Calculated properties

Q: What does ωB97M-V//r2SCAN+rVV10 give for the reaction O-H* + SiH3(NiPr2) → O-SiH3* + HNiPr2 (first ligand exchange) on SiO2(0001) face of α-quartz with a geminal silanol density of 9.7 per nm² (1.44 nm² cell) (remark: not checked against measurements)?
A: The E_ads before reaction (negative = bound) is -0.66 eV, the E_rxn (separated products vs. separated reactants) is -0.60 eV, the reaction energy from separated reactants to adsorbed products, before desorption is -1.02 eV and the energy required to desorb the gaseous product is 0.42 eV.

Task: estimate the RPBE//r2SCAN+rVV10 result for the etch step (*Si)SiCl3 + Br(g) → *Si• + SiBrCl3(g) (Br• breaking the last Si-Si back bond; once the site has reacted with 2 Cl2) on silicon (100)-(2×1) with a single chlorine on each dimer atom (1.18 nm² cell) (remark: not checked against measurements; includes the strain of a crowded layer; without the halogen atom's spin-orbit coupling).
Answer: E_ads before reaction (negative = bound) -0.03 eV and reaction energy at infinite separation of both reactants and products -5.30 eV